With r²SCAN+rVV10//rev-vdW-DF2, we obtain for an adlayer of Me-amd on Al-terminated RuAl(100) (1.61 nm² cell, Me-amd: N,N'-dimethylacetamidinate) (remark: not checked against measurements; at best metastable in rev-vdW-DF2; a forced packing, past saturation) a ΔEf per adsorbate at θ = 5.0 nm⁻² (ref. CH₄(g), NH₃(g), H₂(g)) of 4.25 eV.
With optB88-vdW//rev-vdW-DF2, we obtain for B-covered Co(0001) surface (atomic B adlayer) (A = 0.85 nm²) (remark: not checked against measurements) an average formation energy per adsorbate with respect to BH₃ and H₂ gases, 1.2 adsorbates/nm² of -0.33 eV.
Calculations on an adsorbate layer of CH₂CHCH₂ on Si-terminated RhSi(011) with the MnP structure (axes c > a > b) (A = 1.58 nm²) with RPBE//rev-vdW-DF2 (remark: not checked against measurements; a forced packing, past saturation) yield an average formation energy per adsorbate with respect to CH₄ and H₂ gases, 8.2 adsorbates/nm² of 4.82 eV.
Calculations on O adlayer on the Al-terminated Al₃Ta(110) surface (A = 1.4 nm²) with optB88-vdW//rev-vdW-DF2 (remark: not checked against measurements) yield an integral formation energy per adsorbate at 0.7 nm⁻², referred to gaseous O₂ of -4.11 eV.
With r²SCAN+rVV10//rev-vdW-DF2, we obtain for a CHC overlayer on the Si-terminated (011) face of IrSi (b < a < c axis setting) (A = 1.57 nm²) (remark: not checked against measurements; the surface itself rearranges; a forced packing, past saturation) an average formation energy per adsorbate with respect to CH₄ and H₂ gases, 12.7 adsorbates/nm² of 4.57 eV.
With rev-vdW-DF2, we obtain for an overlayer of (CH₃)₃CN on Si-terminated TaSi₂(101̄2) (A = 2.04 nm²) (remark: not checked against measurements) a ΔEf per adsorbate at θ = 0.5 nm⁻² (ref. CH₄(g), NH₃(g), H₂(g)) of 1.52 eV, a ΔEf per adsorbate at θ = 1.0 nm⁻² (ref. CH₄(g), NH₃(g), H₂(g)) of 1.54 eV, a ΔEf per adsorbate at θ = 1.5 nm⁻² (ref. CH₄(g), NH₃(g), H₂(g)) of 1.61 eV, a ΔEf per adsorbate at θ = 2.0 nm⁻² (ref. CH₄(g), NH₃(g), H₂(g)) of 1.62 eV, a ΔEf per adsorbate at θ = 2.5 nm⁻² (ref. CH₄(g), NH₃(g), H₂(g)) of 1.71 eV and a ΔEf per adsorbate at θ = 2.9 nm⁻² (ref. CH₄(g), NH₃(g), H₂(g)) of 1.81 eV.
Calculations on CH(ads) on Mo(110) (A = 1.12 nm²) with RPBE//rev-vdW-DF2 yield an average formation energy per adsorbate with respect to CH₄ and H₂ gases, 14.3 adsorbates/nm² of 1.59 eV.
With RPBE//rev-vdW-DF2, we obtain for N-covered W(110) surface (atomic N adlayer) (A = 1.14 nm²) an integral formation energy per adsorbate at 14.1 nm⁻², referred to gaseous N₂ of -0.84 eV.
Calculations on tetragonal WSi₂(112) slab with Si termination and a NH₂ adsorbate layer (A = 1.24 nm²) with optB88-vdW//rev-vdW-DF2 (remark: not checked against measurements; the surface itself rearranges) yield an average formation energy per adsorbate with respect to NH₃ and H₂ gases, 13.7 adsorbates/nm² of -0.56 eV and an average formation energy per adsorbate with respect to NH₃ and H₂ gases, 16.1 adsorbates/nm² of -0.32 eV.
Calculations on N(CH₃)₂ adsorbed on Al-terminated θ-CuAl₂(001) (A = 1.46 nm²) with r²SCAN+rVV10//rev-vdW-DF2 (remark: not checked against measurements; the surface itself rearranges) yield a ΔEf per adsorbate at θ = 4.8 nm⁻² (ref. CH₄(g), NH₃(g), H₂(g)) of 1.20 eV and a ΔEf per adsorbate at θ = 5.5 nm⁻² (ref. CH₄(g), NH₃(g), H₂(g)) of 1.35 eV.
Calculations on HCOO(ads) on Rh(211) (A = 1.07 nm²) with rev-vdW-DF2 yield a ΔEf per adsorbate at θ = 7.5 nm⁻² (ref. H₂O(g), CH₄(g), H₂(g)) of 1.26 eV, a ΔEf per adsorbate at θ = 8.4 nm⁻² (ref. H₂O(g), CH₄(g), H₂(g)) of 1.41 eV, a ΔEf per adsorbate at θ = 9.4 nm⁻² (ref. H₂O(g), CH₄(g), H₂(g)) of 1.66 eV and a ΔEf per adsorbate at θ = 11.2 nm⁻² (ref. H₂O(g), CH₄(g), H₂(g)) of 2.01 eV.
Calculations on I adlayer on the Al-terminated Al₃Ti(110) surface (A = 1.4 nm²) with RPBE//rev-vdW-DF2 (remark: not checked against measurements; the surface itself rearranges) yield an integral formation energy per adsorbate at 8.6 nm⁻², referred to gaseous I2 of -0.66 eV.
Calculations on an adlayer of CHC on Co/Si-terminated CoSi2(110) (1.21 nm² cell) with rev-vdW-DF2 (remark: not checked against measurements) yield an average formation energy per adsorbate with respect to CH₄ and H₂ gases, 0.8 adsorbates/nm² of 3.12 eV, an average formation energy per adsorbate with respect to CH₄ and H₂ gases, 3.3 adsorbates/nm² of 3.19 eV, an average formation energy per adsorbate with respect to CH₄ and H₂ gases, 4.9 adsorbates/nm² of 3.29 eV and an average formation energy per adsorbate with respect to CH₄ and H₂ gases, 6.6 adsorbates/nm² of 3.42 eV.
With optB88-vdW//rev-vdW-DF2, we obtain for layer of F adatoms on the (110) surface of CoAl with mixed Al-Co termination (A = 0.91 nm²) (remark: not checked against measurements; the surface itself rearranges; the program warned about an electronic state) an integral formation energy per adsorbate at 11.0 nm⁻², referred to gaseous F₂ of -3.74 eV and an integral formation energy per adsorbate at 13.2 nm⁻², referred to gaseous F₂ of -3.72 eV.
Calculations on B-covered Ni(111) surface (atomic B adlayer) (A = 0.85 nm²) with rev-vdW-DF2 (remark: not checked against measurements; lies above a mixture of thinner and denser layers in rev-vdW-DF2) yield an average formation energy per adsorbate with respect to BH₃ and H₂ gases, 16.5 adsorbates/nm² of -1.11 eV and an average formation energy per adsorbate with respect to BH₃ and H₂ gases, 18.9 adsorbates/nm² of -1.13 eV.
Calculations on the carbon adatom layer on (110)-oriented tetragonal-phase MoSi₂ with Mo/Si surface termination (A = 1.25 nm²) with RPBE//rev-vdW-DF2 (remark: not checked against measurements; the surface itself rearranges; may be far too high, as forms that rebuild the surface were set aside) yield an average formation energy per adsorbate with respect to CH₄ and H₂ gases, 8.8 adsorbates/nm² of 2.66 eV.
With RPBE//rev-vdW-DF2, we obtain for an adlayer of atomic C on Al-terminated NiAl(100) (1.0 nm² cell) (remark: not checked against measurements; the surface itself rearranges; at best metastable in rev-vdW-DF2) an average formation energy per adsorbate with respect to CH₄ and H₂ gases, 10.0 adsorbates/nm² of 2.32 eV.
Calculations on layer of C adatoms on the (111) surface of NiSi with mixed Ni-Si termination (A = 1.16 nm²) with rev-vdW-DF2 (remark: not checked against measurements; the surface itself rearranges; at best metastable in rev-vdW-DF2) yield an average formation energy per adsorbate with respect to CH₄ and H₂ gases, 13.0 adsorbates/nm² of 2.37 eV.
Calculations on an adsorbate layer of SiH₃ on Si-terminated C54-type TiSi₂(111) (A = 1.36 nm²) with r²SCAN+rVV10//rev-vdW-DF2 (remark: not checked against measurements; lies above a mixture of thinner and denser layers in rev-vdW-DF2) yield an average formation energy per adsorbate with respect to SiH₄ and H₂ gases, 5.9 adsorbates/nm² of -0.31 eV.
Calculations on an overlayer of NH₂ on Si-terminated NbSi₂(101̄2) (A = 1.53 nm²) with optB88-vdW//rev-vdW-DF2 (remark: not checked against measurements; the surface itself rearranges) yield an average formation energy per adsorbate with respect to NH₃ and H₂ gases, 7.8 adsorbates/nm² of -0.82 eV, an average formation energy per adsorbate with respect to NH₃ and H₂ gases, 9.8 adsorbates/nm² of -0.69 eV, an average formation energy per adsorbate with respect to NH₃ and H₂ gases, 11.7 adsorbates/nm² of -0.56 eV and an average formation energy per adsorbate with respect to NH₃ and H₂ gases, 13.7 adsorbates/nm² of -0.45 eV.
With rev-vdW-DF2, we obtain for BH(ads) on Ru(0001) (A = 1.02 nm²) an average formation energy per adsorbate with respect to BH₃ and H₂ gases, 1.0 adsorbates/nm² of -1.72 eV, an average formation energy per adsorbate with respect to BH₃ and H₂ gases, 5.9 adsorbates/nm² of -2.06 eV, an average formation energy per adsorbate with respect to BH₃ and H₂ gases, 11.8 adsorbates/nm² of -1.93 eV, an average formation energy per adsorbate with respect to BH₃ and H₂ gases, 15.7 adsorbates/nm² of -1.84 eV, an average formation energy per adsorbate with respect to BH₃ and H₂ gases, 16.7 adsorbates/nm² of -1.81 eV and an average formation energy per adsorbate with respect to BH₃ and H₂ gases, 17.7 adsorbates/nm² of -1.78 eV.
Calculations on H-covered Ir(211) surface (atomic H adlayer) (A = 1.09 nm²) with r²SCAN+rVV10//rev-vdW-DF2 yield an integral formation energy per adsorbate at 16.4 nm⁻², referred to gaseous H₂ of -0.64 eV, an integral formation energy per adsorbate at 20.1 nm⁻², referred to gaseous H₂ of -0.60 eV, an integral formation energy per adsorbate at 21.9 nm⁻², referred to gaseous H₂ of -0.59 eV and an integral formation energy per adsorbate at 23.8 nm⁻², referred to gaseous H₂ of -0.56 eV.
Calculations on an overlayer of (CH₃)₃CN on Si-terminated Mo₃Si(110) (A = 2.03 nm²) with RPBE//rev-vdW-DF2 (remark: not checked against measurements) yield a ΔEf per adsorbate at θ = 3.4 nm⁻² (ref. CH₄(g), NH₃(g), H₂(g)) of 4.29 eV and a ΔEf per adsorbate at θ = 3.9 nm⁻² (ref. CH₄(g), NH₃(g), H₂(g)) of 4.69 eV.
Calculations on an adlayer of HfCp on Hf/N-terminated HfN(100) (A = 1.03 nm²) with RPBE//rev-vdW-DF2 (remark: not checked against measurements; the program warned about an electronic state) yield an E_f per adsorbate at 4.9 nm⁻² (average, referenced to Hf(s), CH₄(g) and H₂(g)) of 6.53 eV.